* Nb₆NiCu in Pm3̄, cubic: SevenNet-l3i5 (machine-learned potential) G_Hill 48.97 GPa, Hill-averaged Young's modulus 134.4 GPa, elastic tensor component C11 270.9 GPa, elastic tensor component C12 127.9 GPa, elastic tensor component C44 37.86 GPa, isotropic Poisson ratio (VRH) 0.372
* ordered SrTa₀.₅Nb₀.₅NO₂ in P4cc, tetragonal: mTASK (remark: doubtful) orientationally averaged effective hole mass (harmonic average) 0.504 m_e
* LiNbPt₂ in P4/mmm, tetragonal: SevenNet-0 (machine-learned potential) atomic volume 15.4 Å3/atom
* ordered CaPtSi₀.₇₅Ge₀.₂₅ in R3, rhombohedral: LDA N(E) within ~0.4 eV of EF 0.291 states/eV per atom